Calculated properties

When B2 IrAl in Pm-3m, cubic is calculated with derived from VASP (r²SCAN), and from the RPA on the lowest face (on RPBE's orbitals, with r²SCAN's relaxation), the ratio of shear modulus times atomic spacing to surface energy by the RPA is 14.3.